1. a bilayer of GaSe-type Ga2SSe (S-Ga-Ga-Se from the bottom) on PtSe2 in AbC CaaC stacking, sites lettered from the bottom, anions in capitals, strained to a common lattice: rev-vdW-DF2 (remark: not checked against measurements) potential step ΔV (upper minus lower vacuum) 337.0 mV